{"formula": "clean Cu(110)", "case": "surface Cu atom (bonded to H and 7 Cu; level with the adsorbate-free surface's top heavy atom; one of 2 alike) beside the adsorbed product of the step N2H4 → NHNH2* + H* (N2H4 dissociates at a bond to H), coverage 0.93 per nm²", "xc": "PBEsol ΔSCF on r2SCAN+rVV10 geometries", "remark": "the product may have lower forms", "E_B(Cu 2p3/2) (E_F = 0, calibrated to one experimental line) [eV]": 932.61, "Cu 2p3/2 chemical shift referenced to the substrate's own Cu 2p3/2 line [eV]": -0.20}